Computed values

Calculations on orthorhombic Sn2In2AgCuSe8 [#44] with r2SCAN yield an enthalpy of mixing ΔH_mix from the Imma end members CuInSnSe4 and AgInSnSe4 of 6.739 meV per atom.